First-principles data

Ti3Mo in Pm-3n
functional: r2SCAN
formation enthalpy: 0.1 eV per atom

TaNb4Fe4Si4 in I4/m, (130) surface
functional: r2SCAN
surface energy σ: 2.8 J/m2

NbVO4F2 in Pna21
functional: r2SCAN+rVV10
formation enthalpy: -2.9 eV per atom

SrZrNSF in Pmmn
functional: the RPA on formation and cohesion (on r2SCAN's orbitals)
remark: from hcp Zr
formation energy E_f at the RPA level: -2.65 eV per atom

Co2AlSi2 in P3m1
functional: r2SCAN
shear modulus of elasticity: 120 GPa
elastic modulus: 300 GPa

SrYMgZr2N5 in R3m
functional: AFQMC on the volume (with the RPA's size correction)
AFQMC atomic volume: 13.28 A^3/atom
ΔV/V (AFQMC − DFT): -0.6 %
B_0 (AFQMC): 169 GPa

Fe6Be6Al in R-3m
functional: r2SCAN
formation enthalpy: -0.1 eV per atom

MgCoCuSn in F-43m
functional: r2SCAN
largest atomic magnetic moment: 1.48 μ_B
net magnetization: 0.00 T
modulus of the electron spin polarization P(E_F): 0.00 %
magnetic energy difference ΔE = E_other − E_FM (lowest-energy other order): -32 meV per magnetic atom